Simulation summary

[CHGNet 0.3.0 (machine-learned potential)] δ′-LiAl3 (Pm-3m), +6.75% shear strain between [001] and [110]: E_strain = 5.451 meV per atom, shear stress τ = 1.471 GPa
[DFT (PBEsol)] HfZr2TiSe8 (R3m), at 2 GPa: volume per atom = 20.2 A^3/atom
[GFN1-xTB (tight binding)] SnSi6C7 (R3m): hole conductivity effective mass (directional harmonic mean) = 1.683 m0
[DFT (PBEsol)] K4PtNiH4 (P4/mmm): volume per atom = 19.4 A^3/atom
[DFT (PBEsol)] TiNbO4 (I-4m2): formation energy from the elements = -2.88 eV per atom
[DFT (PBEsol)] Ag3Cu2NiSn2 (R3m), at 8 GPa: theoretical band gap = 0.00 eV
[DFT (PBE)] CaZn2PSb (P2/m), on the lattice of CaZn2PAs: mean density of states in a window of roughly ±0.2 eV centred on EF = 0.317 states/eV per atom
[r2SCAN meta-GGA] K2TaBiO6 (P4/mmm) (remark: without LO-TO splitting): highest optical phonon frequency at Γ = 712 cm⁻¹
[MACE-MPA-0 (machine-learned potential)] TlLuS2 (R-3m), +2% uniaxial strain along [0001]: volume per atom = 25.8 A^3/atom
[DFT (PBE)] Ga3NAs2 (Imm2): mean density of states in a window of roughly ±0.2 eV centred on EF = 0.033 states/eV per atom
[DFT (PBEsol)] cubic AlAs, +6.75% shear strain between [110] and [001]: static dielectric constant ε0 = 11.7; vs measured: unstrained AlAs (zincblende, F-43m): static permittivity = 10.1 (300 K)
[MACE-MPA-0 (machine-learned potential)] CdHg4S5 (I-4m2): volume per atom = 27.0 A^3/atom